Formula & Space group & Case & Functional & Result \\
\hline
Fe2Pt3Pd3 & P4mm & -0.75% biaxial strain in the (001) plane & DFT (PBE) & magnetization M 1.09 μB/atom \\
InGaAl2S6 & P-3m1 & - & r2SCAN meta-GGA & CBM effective mass 0.48 m0 \\